First-principles data

1. W2TiSi2C5 (space group R3m), neutral Si vacancy (site 2 of 2), 40-atom cell, from the pure elements: HSE (remark: doubtful: it includes the strain energy of another functional's geometry) ΔEf 3.74 eV